DFT-r2SCAN predicts that ScCr2Co (P4mm) has a density of 5.98 g/cm³, an E_hull (compound itself excluded from the hull) of 79 meV/atom, an energy of cohesion of 4.00 eV per atom and a DOS at E_F of 0.30 per eV per atom. r²SCAN+rVV10 predicts that PdGa2Te4 (I4/m) (no spin) has a density of 6.16 g/cm³ and an energy of cohesion of 3.29 eV per atom. DFT-HSE06 predicts that LiZn2InTe4 (I-42m) has a calculated bandgap of 2.19 eV. r²SCAN+U gives AlRuO4 (I41md) a modulus of rigidity (G) of 118 GPa and a modulus of elasticity of 303 GPa. r²SCAN+rVV10 predicts that MoP2S2 (P63/mmc) has a net magnetization of 0.00 μB per atom. r²SCAN+U predicts that CdMn3O4 (P-43m) has a bulk modulus K of 115 GPa. DFT-r2SCAN gives Fe5Ni5Si6 (Amm2) a density of 6.84 g/cm³, an E_hull (compound itself excluded from the hull) of 25 meV/atom, an energy of cohesion of 5.03 eV per atom and a DOS at E_F of 0.31 per eV per atom. DFT-r2SCAN predicts that CmCoSi (Pnma) has a bulk modulus K of 99 GPa.